Computed values

- As-site Ga near the Al2O3/GaAs(001) interface with arsenic-terminated GaAs, 6.5 Å into the GaAs from interface 2, the lower As-terminated (001) face of GaAs against Al2O3, at a site bonded to 4 Ga: TASK (remark: one site in one model; the same calculation in HSE06 missed its lab check) transition level above valence band of GaAs (-1/-2) 0.74 eV